First-principles data

1. MoRh2Co(100) surface in No. 139, 5.6 Å film: HSE06 hybrid DFT magnetic moment per atom 0.8 μB/atom
2. ErPd2In in Fm-3m, (110) surface, 9.4 Å film: r2SCAN meta-GGA magnetic moment per atom 0.7 μB/atom
3. ilmenite-type NaMnCl3(10-11) surface, 21.6 Å film: DFT (PBEsol) magnetic moment per atom 1.0 μB/atom
4. TaMnCo2(110) surface in No. 225, 6.2 Å film: vdW-DF-C09 magnetic moment per atom 1.1 μB/atom
5. CoCu2Al2(110) surface in No. 107, 6.3 Å film: r2SCAN meta-GGA magnetic moment per atom 0.3 μB/atom
6. Fe2PtNi(11-20) surface in No. 166, 5.2 Å film: r2SCAN meta-GGA magnetic moment per atom 1.9 μB/atom
7. VFe4Pt5(110) surface in No. 123, 7.6 Å film: r2SCAN meta-GGA (remark: doubtful) magnetic moment per atom 1.6 μB/atom
8. Li2MgCoF6 in R3: PBEsol+SOC magnetic moment per atom 0.3 μB/atom
9. NbVO4 in No. 26: DFT (PBEsol) magnetic moment per atom 0.3 μB/atom
10. MnCu2In in No. 225: DFT-LDA magnetic moment per atom 0.9 μB/atom; vs experiment: saturation moment per atom 0.988 μB (L2_1)
11. EuHgPb(10-10) surface in No. 186, 8.6 Å film: r2SCAN meta-GGA magnetic moment per atom 2.4 μB/atom
12. MoCoGa in No. 107: vdW-DF2 magnetic moment per atom 0.1 μB/atom
13. FeCu2Al4(11-20) surface in No. 166, 10.2 Å film: r2SCAN meta-GGA magnetic moment per atom 0.2 μB/atom
14. MoRu6, (001) slab, about 12 Å thick ({210} on the underlying cubic axes), with Fe for the outermost Ru: DFT (PBEsol) magnetic moment per atom 0.3 μB/atom
15. Cr4SnS8 in F-43m: DFT-LDA magnetic moment per atom 0.9 μB/atom
16. TiMoAl4 in Imma, (001) surface, 12.1 Å film: DFT (PBEsol) magnetic moment per atom 0.0 μB/atom